Calculated properties

Compound; Space group; System; Method; Result
Pb2CdSnTe4; P4mm; -2.4% biaxial strain in the (110) plane; r2SCAN+SOC; volume 31.2 Å³/atom
tetragonal ZnCu₄S₄Te; I-4; -; MACE-MPA-0 (machine-learned potential); "shear modulus (Hill average) 16.86 GPa; Young's modulus (Hill average) 46.76 GPa; elastic constant C11 83.86 GPa; elastic constant C12 58.61 GPa; elastic constant C13 63.22 GPa; elastic constant C33 80.33 GPa"
orthorhombic Ca₃SiS; Imma; -; PBEsol+D3(BJ); calculated band gap 0.59 eV
tetragonal ZrNbSb; I4/mmm; -; PET-MAD-S 1.6 (machine-learned potential); "elastic constant C11 122.6 GPa; elastic constant C12 126.9 GPa; elastic constant C13 91.78 GPa; elastic constant C33 221.6 GPa; elastic constant C44 36.25 GPa"